With DFT (PBEsol), we obtain for L21 AlCo2Ta (+0.5% (001) biaxial strain) a density of 10.49 g/cm³, a mean distance to the nearest neighbour of 2.559 Å, a shortest distance from Co to its first shell of neighbours of 2.559 Å, a longest distance from Co to its first shell of neighbours of 2.559 Å and a strain normal to the (001) plane of -0.501 %.